Q: What does PBE+U give for KCaCrO3 (space group No. 64)?
A: The atomic volume is 15.4 A^3/atom.